Within HSE06 ΔSCF on r2SCAN+rVV10 geometries, an N atom (bonded to C and N) of intact adsorbed 1,2,4-triazole on amorphous SiO2 after drying, with 1.4 free OH/nm² and exposed, strained Si centers (surface coverage 0.69 nm⁻²) (remark: not checked against measurements; one small patch, and a learned potential made the glass; the surface is metastable, as it has a lower form; less sure, as electrons probably drifted into a level that the hole pulls down) is found to have a core-level N 1s binding-energy shift (relative to N bonded to C and N in gaseous triazole) of 1.49 eV. One H2 molecule in amorphous silicon oxycarbide with 9% C and no H (modelled as Si42C10O64) (at one cell's bottleneck, in a ring of 10 Si, 1 C and 9 O atoms, centred 2.33 Å from the nearest atom of the undisturbed glass, closest contact H to O 2.20 Å, at the transition state) was studied in r2SCAN+rVV10 (remark: the glass is a bond-switching model), where its highest harmonic eigenfrequency of the guest with the glass immobilised equals 4390 1/cm, its 2nd highest harmonic frequency from the guest-only partial Hessian equals 670 1/cm, its 3rd highest harmonic vibrational wavenumber of the guest in the rigid glass equals 590 1/cm, its 4th highest harmonic eigenfrequency of the guest with the glass immobilised equals 340 1/cm and its 5th highest harmonic eigenfrequency of the guest with the glass immobilised equals 310 1/cm. Within rev-vdW-DF2, the surface reaction RhF* → Rh* + F* on the Al/Rh-terminated RhAl(110) surface is found to have a Rh-F bond length in the transition state (breaking bond) of 2.50 Å, an imaginary frequency of the transition state (magnitude, rigid slab) of 140 1/cm, a net charge on the adsorbate at the saddle point (Bader partitioning) of -1.50 e and a ZPE correction to E_a,fwd of -0.02 eV. the gas-phase dissociation ZnCl(OEt) → ZnCl + OEt was studied in CCSD(T)//ωB97X-D3(BJ) (remark: not checked against measurements; a structure keeps a stray imaginary mode), where its dissociation energy at 0 K equals 3.74 eV. Within transition-state theory on rev-vdW-DF2//r2SCAN+rVV10, tetrakis(dimethylamido)titanium adsorbed on a full inhibitor layer of bis(dimethylamino)dimethylsilane (bound by SiMe2(NMe2)2 + H* → SiC4H12N* + C2H7N; 2.0 per nm²), less one molecule per cell, on a-TiO2 (4.1 OH/nm²) (1.46 nm² slab cell, gas phase at 10 Pa) (remark: not checked against measurements; one patch of a glass that a learned potential made; with estimated vibrations) is found to have a log10(θ) at adsorption-desorption equilibrium for the intact molecule, 250 °C, reactions ignored of -10.2. The reaction SiMe2(nOct)(NMe2) → SiMe2(nOct)* + NMe2* (SiMe2(nOct)(NMe2) = (dimethylamino)dimethyl(octyl)silane) on a-Al2O3 (7.2 OH/nm²) (2.22 nm² supercell) was studied in optB88-vdW//r2SCAN+rVV10 (remark: not checked against measurements; one patch of a glass that a learned potential made; other bonds change too; the slab has a lower form), where its E(adsorbed products) − E(separated reactants) equals -1.16 eV. the reaction MoO2(OH)-OMoO2OH + HO2⁻ (aq, Mo-O cleavage, anion O-O bond kept, MoO3 cluster model) (explicit solvation by 3 further H2O, 1 mol dm⁻³ etchant, mechanism in which the metal first coordinates the new ligand) was studied in ωB97M-V/SMD//B3LYP-D4 (remark: this method missed its lab check; the vibrations don't confirm a saddle; includes the metal's uptake of water; the metal may hold too few waters; forms with a further bridge, which can be much lower, were left out), where its ΔE_elec of TS1 (Mo-O formation) vs. separated reactants equals -151.8 kJ/mol and its electronic energy of the third saddle point (Mo-O breaking) relative to the separated-reactant limit equals -122.2 kJ/mol. Tetrakis(dimethylamido)hafnium adsorbed on a full inhibitor layer of butanethiol (bound by BuSH + OH* → C4H9S* + H2O; 3.3 per nm²) on amorphous HfO2 with 6.7 OH per nm² (1.19 nm² cell) was studied in transition-state theory on HSE06-D3(BJ)//r2SCAN+rVV10 (remark: not checked against measurements; one patch of a glass that a learned potential made; with estimated vibrations), where its Arrhenius parameter E_a of molecular desorption at 250 °C equals 0.78 eV, its log10 k_des (k_des in s⁻¹) for desorption of the intact molecule at 150 °C equals 9.8, its log10 k_des (k_des in s⁻¹) for desorption of the intact molecule at 250 °C equals 11.6 and its log10 k_des (k_des in s⁻¹) for desorption of the intact molecule at 350 °C equals 12.8. Within r2SCAN + a wind-force scattering model, the jump of one host Nb atom into a neighboring Nb vacancy in Nb (columbium) (Im-3m) (d = 2.86 Å, Δ(x, y, z) = (0.5, 0.5, 0.5) in fractional coordinates) (remark: this method missed its lab check; its sign is often wrong in transition metals) is found to have an electromigration wind-force coefficient K, Z*_wind × ρ, with j parallel to the jump vector (negative = force in the direction of electron flow) of 124 μΩ-cm. Within PBEsol, the band of the bend of OH bonded to two Ta (the lower in wavenumber of 2 such; one mode per cell) on amorphous Ta2O5 with a surface OH density of 4.7 nm⁻² (cell area 1.3 nm²) (remark: not checked against measurements; one small patch, and a learned potential made the glass) is found to have an out-of-plane IR intensity per cell of 34 km/mol. Within HSE06, interstitial C in zinc-blende AlP (F-43m) (with the pure elements as reservoirs) (remark: a lower state may be missing; not checked against measurements) is found to have a ΔH_f (E_F = E_VBM + E_g/2) of 4.53 eV, a q minimizing the formation energy E_f(q) at E_F = E_g/2 above the VBM of 0.00 e, a charge-state +2 formation energy (E_F at the VB maximum) of 3.46 eV, a charge-state +1 formation energy (E_F at the VB maximum) of 3.67 eV, a charge-state 0 formation energy (E_F at the VB maximum) of 4.53 eV and a charge-state -1 formation energy (E_F at the VB maximum) of 6.29 eV. Within HSE06, a Li_{Zn} center in InGaZnO4 (indium gallium zinc oxide) (P2/m) (cation-ordered cell, M = 1 μB at charge 0, M = 0 μB at charge -1) (remark: such energies were too low in their lab check) is found to have a vertical optical emission energy, conduction band to defect, charge 0 before capture of 1.00 eV and a vertical excitation energy from the VBM to the defect level, initial charge state 0 of 2.02 eV. Within binary-encounter-Bethe (BEB) theory on Hartree-Fock orbitals with an ωB97M-V threshold, gaseous MgH(iPr) (name: hydrido(isopropyl)magnesium) (remark: not checked against measurements) is found to have an electron-impact total ionization cross section (TICS) at 10 eV of 0.437 Å², an electron-impact total ionization cross section (TICS) at 12 eV of 1.09 Å², an electron-impact total ionization cross section (TICS) at 15 eV of 2.63 Å², an electron-impact total ionization cross section (TICS) at 20 eV of 5.53 Å², an electron-impact total ionization cross section (TICS) at 30 eV of 9.25 Å² and an electron-impact total ionization cross section (TICS) at 50 eV of 11.9 Å². the gas-phase dissociative electron attachment e⁻ + Me2NNH2 → CH3N(CH2)NH2⁻ (as loosely held pieces) + H (parent molecule: 1,1-dimethylhydrazine) was studied in PBE0-D3(BJ)//ωB97X-D3(BJ) (remark: not checked against measurements), where its thermochemical reaction threshold ΔE(0 K) equals 2.88 eV. Within r2SCAN, ruthenium diffusion by exchange with a vacancy in MoP (molybdenum monophosphide) (P-6m2) (substituting for Mo, as a complex with a vacant Mo site) (remark: a structure wasn't relaxed in its final electronic state) is found to have a Bader charge on Ru at the saddle point of 0.07 e, a magnetic moment of Ru at the transition state of 0.0 Bohr magnetons, a relaxation volume ΔV_rel at the transition state of 2.6 Å^3, a nearest ruthenium-phosphorus distance at the transition state of 2.43 Å and a nearest ruthenium-molybdenum distance at the transition state of 3.16 Å. A Vac_{Si} center in Si (elemental silicon) (charge +1, spin 1/2, about D2d symmetry, nucleus: Si with 4 Si at 2.35 to 2.39 Å, 3.9 Å from the atom with the most spin, mean of 8 alike) was studied in PBEsol on HSE06 geometries (remark: the ground state is unsure; may not be the lowest state of this charge; not fully relaxed; not the lowest state that a search found), where its N↑ − N↓ in the atom's Voronoi cell equals 0.014 electrons. The C_{Si}–P_{Si} center in β-trisilicon tetranitride (charge +1, Cs symmetry, local vibrational mode: the 2nd highest of 5) was studied in HSE06 at r2SCAN's lattice, where its harmonic wavenumber ν̃ equals 1257 1/cm. monoclinic P21/c Hf0.5Zr0.5O2 doped with 9.38% Ge on the cation sites (zero pressure, one Zr15Hf14Ge3O64 SQS) was studied in PBEsol (remark: not checked against measurements), where its ΔE relative to the polar Pca2_1 phase equals -44.2 meV per formula unit. one Ga atom on unsupported monolayer 1H-MoS2 with a 21.8° tilt boundary of pentagon-heptagon pairs, Mo-Mo bonded was studied in RPBE on r2SCAN+rVV10 geometries (remark: not checked against measurements; assumes that the spin changes freely; leaving the opening costs more), where its E_b for penetration through the sheet, from the landing site equals 0.62 eV. The W-B pair (W on Cu's site and interstitial B) in Cu (copper) (Fm-3m) (supercell with 108 lattice sites) was studied in PBEsol on rescaled r2SCAN geometries (remark: not checked against measurements; the lone B has another site of nearly the same energy; only an order of magnitude, with no vibrational entropy), where its base-10 logarithm of the mass-action constant for pair formation at 100 °C (dilute solution, concentrations per host atom) equals 8.0 and its base-10 logarithm of the mass-action constant for pair formation at 400 °C (dilute solution, concentrations per host atom) equals 4.9. Within B3LYP-D4/C-PCM with 12 explicit outer waters, [SnCl2(H2O)4]²⁺ in aqueous solution (geometry: octahedral, multiplicity: 1) is found to have a mean length of the Sn–Cl bonds of 2.391 Å, a d_avg(Sn–OH₂) of 2.135 Å, a number of solute–outer water hydrogen bonds with the solute as donor of 8 and a number of hydrogen bonds donated to the solute by outer-shell water molecules of 0.00. Within r2SCAN+rVV10, a slab model of the antipolar orthorhombic Pbca Hf0.5Zr0.5O2 (001) surface (free-standing, 6 cation layers) (indices based on a 10.0 × 5.2 × 5.1 Å unit cell, layered Hf/Zr ordering, 2 adsorbed H2O per face, 53 Å² surface cell) (remark: the same calculation in HSE06 missed its lab check; sensitive to the arrangement of H; the k-mesh can miss a band edge) is found to have an ionization energy (IE) from the bulk VBM to the mean vacuum level of the two faces of 6.48 eV. The Vac_{O}–Vac_{O} center in zircon (ZrSiO4) (charge 0, atom: Si with 2 O at 1.69 Å, 1.5 Å from the defect) was studied in r2SCAN ΔSCF (remark: such values missed their lab check; the frozen core may make Si's shifts 10 to 20% too large), where its Si 2p core-level shift (CLS) referenced to the ideal bulk crystal equals -1.91 eV, its initial-state contribution to the Si 2p core-level shift relative to the perfect crystal equals -0.76 eV and its ΔE_B(Si 2p) due to final-state effects (vs. the pristine host) equals -1.15 eV. adsorbed SiBr3 on Si–Ti-terminated C54-TiSi2(131) (lattice constants ordered a < b < c) was studied in optB88-vdW//rev-vdW-DF2 (remark: the same calculation in rev-vdW-DF2 missed its lab check; some starts fell apart, so it may be short-lived), where its E_form (ref. HBr(g), SiH4(g), H2(g)) equals -4.80 eV. the isolated neutral Al–Pd diatomic system (lowest electronic state found, relative to the separated-atom limit) was studied in scalar-relativistic Hartree-Fock (remark: not checked against measurements), where its V(r = 0.5 Å) equals 1135.3 eV, its V(r = 0.6 Å) equals 647.9 eV, its V(r = 0.7 Å) equals 392.4 eV, its V(r = 0.8 Å) equals 246.8 eV, its V(r = 0.9 Å) equals 157.0 eV and its V(r = 1 Å) equals 99.17 eV. Within optB88-vdW//rev-vdW-DF2, the elementary step cyclo[C(CH2CH3)CH2CH2CH2CH2]* → cyclo[C(CH2CH3)CH2CH2CH2CH]* + H* on the Al/Co-terminated CoAl(110) surface (remark: the same calculation in rev-vdW-DF2 missed its lab check; no saddle, as the path falls straight to the products) is found to have a ΔE_max of the proposed path vs. adsorbed reactant of 0.13 eV. Within vdW-DF2, SiMe4 adsorbed on W(110), with half a layer of O in threefold hollows (2×1) (coverage 0.88 per nm², intact) (remark: not checked against measurements) is found to have an E_ad (negative values indicate attraction to the surface) of -0.40 eV. the gas-phase dissociative ionization e⁻ + GeMeEt → GeMe + C2H5⁺ + 2 e⁻ was studied in PBE0-D3(BJ)//ωB97X-D3(BJ) (remark: not checked against measurements), where its thermochemical reaction threshold ΔE(0 K) equals 10.64 eV. Within HSE06, a N_{O} center in cubic diindium trioxide (charge state q = 0, spin S = 1/2) is found to have a separation between nitrogen and its 4th closest neighboring indium atom of 2.47 Å and a k_stretch(N–In) for the 4th nearest In of -0.2 eV/Å². Within rev-vdW-DF2, C (P63/mmc) (graphitic structure, in shear on (0001) along [1-100], other stresses relaxed) (remark: so low a stress is rough, and there may be a later peak) is found to have a Cauchy shear stress at 1.4% shear strain of 0.06 GPa, a Cauchy shear stress at 3.5% shear strain of 0.14 GPa, a Cauchy shear stress at 5.2% shear strain of 0.19 GPa, a Cauchy shear stress at 6.1% shear strain of 0.20 GPa, a Cauchy shear stress at 6.6% shear strain of 0.21 GPa and a Cauchy shear stress at 7% shear strain of 0.20 GPa. Within r2SCAN, Cu in the Σ5 (001) twist grain boundary of BCC Mo (most favorable segregation site, 1 solute per 0.99 nm²) is found to have a shortest Cu-Mo distance from the solute of 2.53 Å, a Bader charge of solute Cu of -0.55 e and a V_Voronoi of the Cu solute of 15.1 Å^3. The reaction Ca(acac)2* → Ca vacancy + Ca(acac)2(g) at a top Ca atom (originally bonded to 7 F) on CaF2(111) (1.52 nm² cell) was studied in HSE06-D3(BJ)//r2SCAN+rVV10 (remark: not checked against measurements; crowded by its periodic images), where its energy to desorb the etch product equals 4.58 eV.